First-principles data

## ZrSiO4 (I41/amd), La on Zr's site next to La on Zr's site, charge +2, spin 2, about C2 symmetry
r2SCAN on HSE06 geometries results
remark: the defect's images may have set the spin's place
sum of La atomic spin populations: 0.03 electrons
sum of O atomic spin populations: 4.12 electrons
sum of Si atomic spin populations: -0.06 electrons
sum of Zr atomic spin populations: -0.08 electrons

## hexagonal lanthanum oxide (P-3m1), Ti dopant on a La site (TiLa), net charge +2, electron spin 1/2, roughly Cs local symmetry
PBEsol on HSE06 geometries results
sum of La atomic spin populations: -0.01 electrons
sum of O atomic spin populations: 1.01 electrons
sum of Ti atomic spin populations: -0.01 electrons